DFT results

Calculations on Au2AgZn4 (space group R-3m) with PBEsol yield a bulk modulus of 112 GPa.
With PBEsol, we obtain for rhombohedral CdCu2Zn2Se5 (cadmium copper zinc selenide) (space group R3m) (remark: without LO-TO splitting) a top zone-centre optical mode of 217 cm⁻¹.
With PBEsol+DMFT, we obtain for Ti2GeC MAX phase (space group P63/mmc) a largest long-lived d-shell local moment in the paramagnetic state of 0.077 Bohr magnetons, a largest instantaneous d-shell moment m_inst of 1.562 Bohr magnetons and a quasiparticle mass enhancement 1/Z of 1.104.
With r2SCAN, we obtain for monoclinic YLuSi2O7 (space group C2) an ε_∞ (isotropic average) of 3.083 and a long-wavelength index of refraction (isotropic average) of 1.756.
With rVV10, we obtain for triclinic TaN2F4 (space group P-1) (+1.5% [001] uniaxial strain) a frequency of the lowest Γ-point optical mode (negative values denote imaginary frequencies) of 25.40 cm⁻¹.
With PBEsol, we obtain for Be3Hg2Se3Te2 (space group Cm) an average distance from the Be site to its 4 nearest neighbors of 2.343 Å.
With r2SCAN+D4, we obtain for tetragonal AgCuIn2S4 (silver copper indium sulfide) (space group I-4) an average volume per atom of 22.6 Å^3/atom.
Calculations on cubic Na3AuO (sodium gold oxide) (space group Pm-3m) ((001) in-plane biaxial strain of +2%) with PBEsol+D3(BJ) yield an average volume per atom of 18.3 Å^3/atom.
Calculations on rhombohedral LaPd2Ga intermetallic (space group R-3m) with TM yield an average volume per atom of 20.3 Å^3/atom.
Calculations on TiMoN (space group Pmn21) with PBEsol yield an electronic DOS in a window of about ±0.2 eV centered on the Fermi energy of 0.523 states/eV per atom, a VRH shear modulus G of 145.9 GPa, an isotropic Young's modulus in the Voigt–Reuss–Hill (VRH) scheme of 370.7 GPa, a direction-averaged Drude plasma frequency of 4.325 eV, a ⟨ρλ⟩ (orientational average) of 11.17 10⁻¹⁶ Ω m² and a Hill-averaged Poisson ratio of 0.271.
With r2SCAN+D3(BJ), we obtain for trigonal PtSSe (space group P3m1) (pressurized to 6 GPa) (remark: without LO-TO splitting) a top zone-centre optical mode of 341 cm⁻¹.
Calculations on cubic Zn2Sc6O (zinc scandium oxide) (space group Fm-3m) (lattice parameters set to Mg2Sc6O values) with r2SCAN (remark: without LO-TO splitting) yield a top zone-centre optical mode of 354 cm⁻¹.